Computed values

compound; system; functional; remark; quadrupole coupling C_Q of ¹⁷O [MHz]
a-InGaZnO4 model prepared by cooling at 270 K/ps; "O atom (bonded to 1 In and 3 Zn; 3.91 Å from the defect) at an O vacancy holding one H (charge +1; as H on metal; the missing O was bonded to 2 In and 2 Zn; nearest metals Zn at 2.0 Å, Zn at 2.0 Å, In at 2.1 Å, Zn at 3.2 Å and Ga at 3.3 Å)"; HSE06 on r²SCAN geometries; "such values missed their lab check; a learned potential made the glass; includes a lasting rearrangement of the glass"; 3.25